First-principles data

Within GGA-PBEsol, Ag2Ga2SO3 (space group C2) (remark: doubtful: the cell and its end members may not have kept one structure) is found to have an E_mix (ref. AgGaS2 and AgGaO2, both I-42d) of 2.396 meV atom⁻¹.